First-principles data

Compound & Space group & Case & Functional & Result \\
\hline
Ta4Pd & Fmmm, #69 & (010) face, 4.5 Å film & r2SCAN+SOC & work function φ 4.56 eV \\
Pt5P2 & C2/c, #15 & (001) face, 7.3 Å film & GGA-PBEsol & surface energy γ 1.59 J/m2 \\
MgCu6Zn6 & P6/mmm, #191 & - & r²SCAN & electronic DOS in a window of about ±0.4 eV centered on the Fermi energy 0.265 states/eV per atom \\
Ba2RuO2Se2 & C2/m, #12 & (010) face, 6.0 Å film & HSE12s & magnetic moment 0.24 Bohr magnetons per atom \\
SrTa2O6 & P4/mmm, #123 & neutral vacant strontium site (Vac(Sr)), 36-atom cell, from the pure elements & MACE-MPA-0 (machine-learned potential) & energy of formation 7.82 eV \\
Fe5RhPt2 & I4/mmm, #139 & substitutional silver on the rhodium site (Ag(Rh)), 1 in 4 & PBEsol+DMFT & largest long-lived d-shell local moment in the paramagnetic state 2.290 Bohr magnetons; max. d-shell μ_inst 2.647 Bohr magnetons \\
Zr5Fe4Rh & P4/mmm, #123 & (101) face, 12.4 Å film & HSE & electronic DOS in a window of about ±0.2 eV centered on the Fermi energy 0.497 states/eV per atom; spin polarization near E_F -0.24 %; maximum atom-resolved spin moment 3.054 Bohr magnetons \\
ZrTiCu & I4mm, #107 & (110) face, 8.6 Å film & HSE & electronic DOS in a window of about ±0.2 eV centered on the Fermi energy 1.053 states/eV per atom \\
MoCo3 & Pmmn, #59 & (100) face, 8.0 Å film & PET-OMat-S (machine-learned potential) & surface energy γ 2.54 J/m2 \\
YAgIn5 & P4/mmm, #123 & - & optPBE-vdW & electronic DOS in a window of about ±0.4 eV centered on the Fermi energy 0.437 states/eV per atom \\
Ca3CrN3 & Cmcm, #63 & (001) face, 5.0 Å film & HSE & calculated E_gap 1.30 eV \\
InAlSb2 & P-4m2 & (100) surface, 11.2 Å film & GGA-PBEsol & surface energy γ 0.53 J/m2 \\